| formula | symmetry | system | functional | result |
|---|---|---|---|---|
| YNiAu | P2_1/c, No. 14 | - | HSE12s | calculated bandgap energy 0.00 eV |
| LaPd2GaGe | P4/nmm, No. 129 | neutral interstitial carbon atom, 30-atom simulation cell, with respect to the elemental phases | r2SCAN+rVV10 | E_form 2.40 eV |
| In3GaAs3Sb | Amm2 | - | DFT-HSE06 | calculated largest eigenvalue gap in the neighborhood of the Fermi level 0.361 eV; calculated occupied-unoccupied gap 0.361 eV |
| PbGe4Se2Te3 | Cm, No. 8 | - | DFT-r2SCAN | atomic volume 27.6 Å³ per atom |